First-principles data

DFT-r2SCAN run on antiperovskite Ba₃SnO (space group Pm-3m, no. 221), hydrogen dopant on an oxygen site, 1 in 8 (remark: doubtful) finished: net spin moment of the cell = 0.007 μB, largest spin moment on one atom = 0.001 μB
DFT-HSE06 run on Fr2SiCl6 (space group Fm-3m), Se substituting for Cl, 1 in 24 finished: net spin moment of the cell = 1 μB, largest spin moment on one atom = 0.534 μB